At the LAK on r²SCAN geometries level, an O atom (bonded to 3 In; 3.74 Å from the defect) at an O vacancy holding one H (charge -1; as H on metal; the missing O was bonded to 1 In, 1 Ga and 2 Zn; nearest metals Zn at 1.9 Å, Ga at 1.9 Å, In at 2.3 Å, Zn at 2.4 Å and Ga at 3.5 Å) in underdense amorphous InGaZnO₄ of density 5.53 g/cm³ (remark: such values missed their lab check; a learned potential made the glass; it may ionize in a larger cell; metals trap two of the electrons, and in HSE06 such forms are almost never as stable as charge +1) shows a ¹⁷O C_Q of 4.73 MHz.